## (100)-oriented AgCu2Ni surface [I4/mmm], 3.7 Å film
EAM (force field) results
E_surf: 1.33 J/m2

## (110)-oriented half-Heusler GePdZr surface, 6.5 Å film
LDA results
remark: doubtful: it includes the strain energy of another functional's geometry
E_surf: 2.18 J/m2